Computed values

Q: What does DFT-PBEsol give for the (0001) VMo6 surface [R-3m, #166] (6.3 Å slab)?
A: The surface energy is 3.44 J/m2.